Simulation summary

ZrCrIr6 (P4/mmm) / LDA / orbital moment m_orb of the most strongly magnetic element: 0.007 Bohr magnetons / ν (Hill average): 0.252 / longitudinal wave velocity of the polycrystalline aggregate: 5.639 km s⁻¹ / aggregate shear-wave velocity VS: 3.245 km s⁻¹ / ΘD (elastic): 444.0 K
inverse Heusler CoFe2Si, ε_biax = +1% in the (001) plane / PBEsol / orbital moment m_orb of the most strongly magnetic element: 0.031 Bohr magnetons / strain energy per atom: 1.681 meV per atom / average in-plane stress (tensile positive): 2.578 GPa
hexagonal Co2BaSi (P63/mmc), ε_biax = -1.2% in the (0001) plane / r2SCAN (remark: doubtful) / orbital moment m_orb of the most strongly magnetic element: 0.052 Bohr magnetons / strain energy per atom: 5.351 meV per atom / average in-plane stress (tensile positive): -3.465 GPa
hexagonal GaZnV (P63/mmc), at 3 gigapascals / r2SCAN (remark: doubtful) / orbital moment m_orb of the most strongly magnetic element: -0.022 Bohr magnetons
trigonal Ni2Pt (P-3m1), using the CoNi2 cell parameters / PBEsol / orbital moment m_orb of the most strongly magnetic element: 0.038 Bohr magnetons
cubic Rh3Cr (Pm-3m), ε_biax = -2% in the (001) plane / PBEsol / orbital moment m_orb of the most strongly magnetic element: -0.002 Bohr magnetons / strain energy per atom: 16.76 meV per atom / average in-plane stress (tensile positive): -10.71 GPa
tetragonal Rh2CrCa (P4/mmm), at 6 gigapascals / PBEsol / orbital moment m_orb of the most strongly magnetic element: 0.026 Bohr magnetons
orthorhombic CuCoRhTi (Pmmm) / PBEsol / orbital moment m_orb of the most strongly magnetic element: 0.058 Bohr magnetons
TiCoPtAl (F-43m), -1.2% uniaxial strain along [001] / PBEsol / orbital moment m_orb of the most strongly magnetic element: 0.032 Bohr magnetons / strain energy per atom: 0.121 meV per atom / uniaxial stress (+ tensile, − compressive): -0.249 GPa
orthorhombic Ir2FeCr (Pmmm), ε_biax = +2% in the (001) plane / PBEsol (remark: doubtful) / orbital moment m_orb of the most strongly magnetic element: 0.091 Bohr magnetons / strain energy per atom: 20.20 meV per atom / average in-plane stress (tensile positive): 12.32 GPa
zinc-blende manganese(II) telluride, ε_biax = +0.75% in the (111) plane / PBEsol / orbital moment m_orb of the most strongly magnetic element: 0.030 Bohr magnetons / strain energy per atom: 0.407 meV per atom / average in-plane stress (tensile positive): 0.376 GPa
tetragonal FeCo3Mn4 (P4/mmm) / LDA / orbital moment m_orb of the most strongly magnetic element: 0.017 Bohr magnetons / ν (Hill average): 0.317 / longitudinal wave velocity of the polycrystalline aggregate: 6.660 km s⁻¹ / aggregate shear-wave velocity VS: 3.447 km s⁻¹ / ΘD (elastic): 523.3 K